We ran transition-state theory on optB88-vdW//r2SCAN+rVV10 (no better than guessing on published processes) on the initial uptake of HfCl4 after the inhibitor bis(dimethylamino)dimethylsilane (100 Pa; a layer with a one-molecule gap in each cell wherever it stays) on bare Cu(111) vs. monoclinic ZrO₂(-111) hydroxylated to 4.5 nm⁻² bridging OH (at 10 Pa precursor) (remark: r2SCAN+rVV10 missed its lab check on sticking probabilities; first steps on ideal surfaces, not a film's selectivity; the limits are for a further step that takes 1 s or no time; this approach missed its lab check on selectivity; uptake on ZrO2 may be too high) and found that its lower limit of log10 r_uptake(Cu(111)) − log10 r_uptake(ZrO₂) at 150 °C is -8.1, its lower limit of log10 r_uptake(Cu(111)) − log10 r_uptake(ZrO₂) at 250 °C is -9.6, its upper limit of the log10 uptake-rate ratio Cu(111)/ZrO₂ at 150 °C is 0.0 and its upper limit of the log10 uptake-rate ratio Cu(111)/ZrO₂ at 250 °C is 0.0.